Crystal  System  Functional  Remark  Result
decomposition of surface-bound CH<sub>3</sub>CH<sub>2</sub>OH to surface-bound CH<sub>3</sub>CHOH and hydrogen adatom on Co(0001)  -  RPBE//rev-vdW-DF2  -  activation barrier from the adsorbed reactant 1.11 eV; energy of the transition state relative to the gas-phase reactant 1.17 eV
bare Ir(111)  surface Ir atom (bonded to 9 Ir, and to Co of the adsorbate; level with the adsorbate-free surface's top heavy atom) beside intact adsorbed CoCp(CO)2, coverage 0.98 per nm²  r2SCAN on r2SCAN+rVV10 geometries  partly dissociated, with a bond stretched by over 18%; at best metastable, as a reacted form is lower  Bader charge of Ir (ground state) -0.06 e; Bader charge of Ir (with the core hole, counting its charge) -0.21 e